Ta-site Ge in amorphous Ta₄N₅, averaged over the different sites by DFT (r2SCAN) (remark: not checked against measurements; a learned potential made the glass; sites were chosen for an easy hop of the host's atom) => binding energy to a neighbouring Ta vacancy (positive if they attract) 0.00 eV, barrier to hop into a neighbouring Ta vacancy 0.88 eV, activation energy of the vacancy hop relative to Ta's own (barrier difference less binding) -0.27 eV
carbon (space group Fd3̄m), Va_C–Va_C, charge +1, spin 1/2, about Cs symmetry, nucleus: C with 3 C at 1.49 to 1.51 Å, 2.64 Å from the atom with the most spin by hybrid DFT (HSE06) (remark: may be spin-contaminated) => isotropic ¹³C hyperfine coupling a -101 MHz, axial ¹³C hyperfine coupling b (A∥ = a + 2b) -33.9 MHz, net spin on the atom (in its Voronoi cell) -0.339 electrons, net s spin on the atom (in its PAW sphere) -0.021 electrons, net p spin on the atom (in its PAW sphere) -0.194 electrons